r²SCAN+rVV10 predicts that an O atom (in ClMoO2; bonded to Mo; one of 2 alike) of the adsorbed product of the step Si-H* + MoO2Cl2 → Si-MoO2Cl* + HCl on (2×1)-reconstructed Si(100) surface with each dimer atom capped by one H (adsorption density 0.85 nm⁻²) (remark: the product may have lower forms) has a d_O-Mo of 1.69 Å and a vertical position with respect to the top non-H surface atom prior to adsorption of 1.6 Å.

PBEsol on rescaled r²SCAN geometries gives a freestanding (0001) thin film (t = 0.72 nm) of tantalum nitride (TaN) in P-6m2, hexagonal (5 atomic layers, Ta-terminated on both sides, ordered N adlayer of 6.7 atoms/nm² on the top surface) a density of states at the Fermi energy per conductor atom of 0.476 states/(eV atom).

detailed balance with unit sticking on r²SCAN+rVV10//rev-vdW-DF2 predicts that W(110) with adsorbed AlH₃ (remark: the same calculation in rev-vdW-DF2 missed its lab check on binding energies) has a log10 of the rate constant for desorption in s⁻¹ at 200 °C of -25.2, a log10 of the rate constant for desorption in s⁻¹ at 300 °C of -18.1 and a log10 of the rate constant for desorption in s⁻¹ at 400 °C of -13.1.

r²SCAN+rVV10 gives the reaction SiH2(NEt2)2 → C8H21N2Si* + H* (by C-H scission; SiH2(NEt2)2 = bis(diethylamino)silane) on Cu(111) (clean surface) (1.48 nm² surface unit cell) an atoms-in-molecules (AIM) charge of the reacting Cu atom at the transition state of 0.08 e, an atoms-in-molecules (AIM) charge of the reacting C atom at the transition state of 0.55 e and an atoms-in-molecules (AIM) charge of the reacting H atom at the transition state of -0.24 e.

HSE06-D3(BJ)//r²SCAN+rVV10 predicts that an inhibitor layer of phenol (bound by phenol + OH* → C6H5O* + H2O) on a-Al₂O₃ (7.2 OH/nm²) (1.11 nm² surface unit cell) (remark: r2SCAN+rVV10 missed its lab check on layers' densities and losses; one patch of a glass that a learned potential made; the slab has a lower form) has a coverage-dependent reaction energy per added molecule (0 to 0.9 molecules per nm²) of -0.72 eV, a coverage-dependent reaction energy per added molecule (0.9 to 1.8 molecules per nm²) of -0.55 eV, a coverage-dependent reaction energy per added molecule (1.8 to 2.7 molecules per nm²) of -0.41 eV, a coverage-dependent reaction energy per added molecule (2.7 to 3.6 molecules per nm²) of -0.42 eV and a coverage-dependent reaction energy per added molecule (3.6 to 4.5 molecules per nm²) of 0.38 eV.

rev-vdW-DF2 predicts that atomic O adsorbed on Ni/Si-terminated NiSi(111) precovered with 10.4 O per nm² (1.16 nm² surface supercell) (remark: the surface itself rearranges; the layer rearranges into a lower form than its reference; the layer has a lower arrangement that the search missed; the search may have missed a lower arrangement of the layer; may include a further rebuilding of the surface) has a Bader charge on the adsorbate (net) of -1.62 e, a Δφ on adsorption of 0.00 eV and a highest adsorbate normal-mode frequency (harmonic approximation) of 926 cm⁻¹.

rev-vdW-DF2 predicts that interstitial F at the coincidence interface of Si-terminated CoSi2(111) with two sheets of graphene (one solute atom per 1.10 nm², matched at 3:7 surface cells, rotated by 10.9°, graphene strained by 0.1% and 0.1%) (remark: not checked against measurements; an idealized interface, with no sites tried inside the graphene) has a segregation energy at the most stable site, relative to an interstitial site in bulk CoSi₂ (negative = favourable) of -3.49 eV.

LDA on PBEsol geometries gives anti-site disordering in titanium aluminide (TiAl) in P4/mmm, tetragonal (degree of long-range order η = 0.00, 1 for perfect order, 0 for a random alloy) a density of states at the Fermi level of 0.94 states/(eV atom) and an E − E_perfect per atom of 0.170 eV/atom.

ωB97X-D3(BJ) predicts that the GaClF₂···AlCl₂F product complex formed by gas-phase ligand exchange between GaF₃ and AlCl₃ (singlet state) has an Al-F internuclear distance for the bond formed in going from reactants to products of 1.80 Å and a Mayer bond order (MBO) of the Al–F bond created during the reaction of 0.66.

ωB97M-V/C-PCM//B3LYP-D4 gives the rupture of the Si–N linkage upon OH⁻ attack on Si(OH)₃–NHSiF₃ (a molecular model of silicon nitride) in aqueous media (with 3 extra explicit water molecules and 1 M etchant, via an associative route) (remark: this method missed its lab check; the change with temperature is unreliable; a lower path may exist; ωB97M-V's Si-N barriers are far below those from measured etch rates) a log10(k_Eyring/s⁻¹) per bond at 80 °C with 1 mol/L etchant of 0.3.

rev-vdW-DF2 predicts that substrate-free 1L-InSe with one adsorbed Pt atom (remark: such values missed their lab check) has a transition level ε(+/0) measured from the VBM of -0.09 eV, a transition level ε(+/0) measured down from the CBM of 1.55 eV and a CTL (+1/0) w.r.t. vacuum of -6.25 eV.

ωB97M-V//ωB97X-D3(BJ) gives gaseous AsHEt (name: ethylhydridoarsenic) an energy of the optimised cation relative to the vertically ionised molecule of -0.54 eV and a ΔE for anion relaxation from the neutral equilibrium structure of -0.08 eV.

HSE06 on r²SCAN geometries gives a Ga atom (bonded to 5 O at 1.83 to 2.08 Å) in amorphous oxide of In and Ga in the atomic ratio 1:1 (quenched structure 3, no defects) (remark: such values missed their lab check; a learned potential made the glass) a ⁷¹Ga quadrupole coupling constant (C_Q) of -24.4 MHz.

detailed balance with unit sticking on optB88-vdW//rev-vdW-DF2 gives cyclo[CH2CH2CH2CH2CH2CH2CHCH] adsorbed on Rh(111) (remark: the same calculation in rev-vdW-DF2 missed its lab check on binding energies) a log10 of the rate constant for desorption in s⁻¹ at 200 °C of -0.1, a log10 of the rate constant for desorption in s⁻¹ at 300 °C of 3.0 and a log10 of the rate constant for desorption in s⁻¹ at 400 °C of 5.2.

B2GP-PLYP-D3(BJ)//ωB97X-D3(BJ) gives the gas-phase dissociation BH(OMe)2 → B(OMe)2 + H (remark: not checked against measurements) a bond dissociation energy D_0 of 4.48 eV.

rev-vdW-DF2 with HSE06 band edges gives aluminum on the magnesium site in rutile magnesium fluoride (using elemental reference phases for the atomic chemical potentials) (remark: not checked against measurements) a defect formation energy with EF halfway between the VBM and CBM of -0.34 eV and a most stable charge state with the Fermi level at midgap of 1 e.